| formula | space group | system | method | remark | result |
|---|---|---|---|---|---|
| InGaZnO4 | P2/m | oxygen interstitial (O_i), Ga and Zn ordered in rows, charge -1, spin 1/2, about Cs symmetry, nucleus: In with 7 O at 2.17 to 2.36 Å, 3.94 Å from the atom with the most spin | HSE | this charge is never the stable one; the state is in doubt; the isotropic part lacks core polarization | ¹¹⁵In HFC tensor principal value closest to zero -77.6 MHz; principal ¹¹⁵In hyperfine coupling constant of intermediate magnitude -83.4 MHz; A(¹¹⁵In) principal value (largest in magnitude) -84.7 MHz |
| NiSi(010) surface step SiHCl(ad) → SiCl(ad) + H(ad) (Ni/Si-terminated, cell edges b < a < c) | - | - | harmonic transition-state theory on r2SCAN+rVV10//rev-vdW-DF2 | the same calculation in rev-vdW-DF2 missed its lab check on barriers; the saddle has no imaginary mode on a rigid slab | lg(k_fwd/s⁻¹) at 200 °C 8.6; lg(k_fwd/s⁻¹) at 300 °C 9.3; lg(k_fwd/s⁻¹) at 400 °C 9.9; log10 of the reverse rate constant in s⁻¹ at 300 °C, per site at unit coverages 6.8 |
| Mo | Im-3m | (112) coherent twin boundary, ε_∥ = +2% (biaxial, in-plane, tension positive) | RPBE on r2SCAN geometries | not checked against measurements | fault energy per unit area 568 mJ/m² |
| bare Ru(0001) | - | surface Ru atom (bonded to H and 9 Ru; level with the adsorbate-free surface's top heavy atom; one of 2 alike) beside reacted SiH2(NHtBu)2 (split into C8H21N2Si (on Ru) and H (on Ru)), coverage 0.63 per nm² | r2SCAN+rVV10 | other products may be lower | d(Ru–H) 1.93 Å; smallest bond length d(Ru–Ru) 2.57 Å; longest Ru-Ru bond distance 2.74 Å |
| alpha-quartz SiO2 | P3_221 | oxygen interstitial (O_i), total magnetic moment 1 μB for q = -1 and 0 μB for q = -2, metastable configuration at q = -2 | HISS + one-dimensional multiphonon theory with HSE06 coupling | the repulsion is overstated; depends on where the coupling is taken; such values missed their lab check badly, and real capture can be far faster | electron-capture cross section of the -1 charge state at 300 K, direct multiphonon process 4.6e-21 cm² |
| W cluster with 4 atoms on Cu(100) | - | not reacted with the substrate | GGA-PBEsol | the same calculation in r2SCAN+rVV10 missed its lab check | energy of the heaped or upright form less the flat-lying form 1.54 eV |
| gaseous Si(OMe)4 | - | name: tetramethoxysilane | ωB97M-V without VV10//ωB97X-D3(BJ) | - | dipole moment 0.01 D |
| 4H-SiC | P6_3mc | silicon-site iridium (IrSi), Wyckoff 2b site, 4-fold coordinated by C, mean neighbour distance 1.89 Å | HSE | - | maximum stable charge state 1 e; lowest stable net charge -2 e |
| Si | - | pair made of indium on a lattice site and zinc on a lattice site (InSi–ZnSi), charge 0, spin 1/2, about Cs symmetry, nucleus: In with 3 Si at 2.52 to 2.54 Å and 1 Zn at 2.89 Å, part of the defect, 3.94 Å from the atom with the most spin | r2SCAN on HSE06 geometries | the cell is far too small for this state; the isotropic part lacks core polarization; in a test radical the isotropic part was over 25% off the all-electron value | A_iso(¹¹⁵In) -53.2 MHz; anisotropic ¹¹⁵In hyperfine interaction constant b (A∥ = a + 2b) 17.8 MHz |
| CO2 on hydroxylated monoclinic HfO2(-111) with 2.3 terminal and 2.3 bridging OH per nm² | - | undissociated, 0.76 molecules/nm² | r2SCAN+rVV10 | at best metastable, as a reacted form is lower in r2SCAN+rVV10 | net Bader charge of the adsorbate -0.21 e; shift in the local vacuum level above the surface upon adsorption 0.26 eV |
| rearranged bare β-Si3N4(0001) after 3-for-1 replacement of nitrogen by chlorine (0.7 N replaced per nm²) | - | simulation cell with a 1.50 nm² cross-section parallel to the surface | r2SCAN+rVV10 | a rebuilt layer, which a real surface needn't reach; from a provisional projection | mean Cl-Si ICOHP for added chlorine bonded to 1 Si -8.03 eV; ICOBI_avg (Cl–Si) for added Cl with 1 Cl–Si bonds 0.92 |
| calcium- and tantalum-codoped wurtzite GaN, with 8.33% and 4.17% of cation sites occupied, respectively | - | cell and ions relaxed to zero stress, one Ga42Ca4Ta2N48 SQS cell, single ferroelectric domain | r2SCAN+rVV10 | not checked against measurements | e33 1.01 C/m2; e31 -0.44 C/m2; e15 -0.30 C/m2; e31,f -0.79 C/m2 |
| bixbyite Y2O3(111) with a bridging hydroxyl coverage of 3.1 OH/nm² | - | reaction O-H* + HfCl4 → O-HfCl3* + HCl (first ligand exchange), cell cross-section 1.94 nm² parallel to the surface | transition-state theory on RPBE//r2SCAN+rVV10 | r2SCAN+rVV10 missed its lab check on barriers; a barrierless path may exist; a lower path may exist; the products lie above the transition state; the saddle may be that of another motion | log10 k_ads→TS (k in s⁻¹) at 100 °C -3.0; log10 k_ads→TS (k in s⁻¹) at 200 °C 0.6; log10 k_ads→TS (k in s⁻¹) at 300 °C 2.9; log10 k_ads→TS (k in s⁻¹) at 400 °C 4.5 |
| surface reaction CCHCH2CCCH2CHC(ads) + O(ads) → CCHCH2CCCHCHC(ads) + OH(ads) on Ir(211) | - | - | harmonic transition-state theory on r2SCAN+rVV10//rev-vdW-DF2 | the same calculation in rev-vdW-DF2 missed its lab check on barriers | log10 of the forward rate constant in s⁻¹ at 200 °C, per site at unit coverages 1.6; log10 of the forward rate constant in s⁻¹ at 300 °C, per site at unit coverages 3.6; log10 of the forward rate constant in s⁻¹ at 400 °C, per site at unit coverages 5.0; log10 of the reverse rate constant in s⁻¹ at 300 °C, per site at unit coverages -1.3 |
| Pt | Fm-3m | free-standing 0.42 nm thick (110) film, 3 atomic layers | RPBE on rescaled PBEsol geometries | this method missed its lab check on elements' work functions | workfunction ϕ 4.98 eV |
| gas-phase reaction HfCl4 + Si(NH2)(OSiH3)3 → Hf(NHSi(OSiH3)3)Cl3 + HCl | - | second reactant: a molecular model of an amino group on oxide; surface modeled: silicon oxynitride | PW6B95-D3(BJ)//ωB97X-D3(BJ) | not checked against measurements; the pair has a much lower bound form, so the molecule may stay on the site instead; the new group bends back onto the metal, which a surface may not allow | molar reaction enthalpy Δ_rH at T = 298 K 20.6 kJ mol⁻¹ |